Computed values

1. Sn(NMe2)4 adsorbed on bare α-quartz SiO2(0001), closed by siloxane bridges, associative (non-dissociative) adsorption at 0.70 nm⁻²: rev-vdW-DF2//r²SCAN+rVV10 (remark: not checked against measurements) adsorption energy (negative if bound) -0.60 eV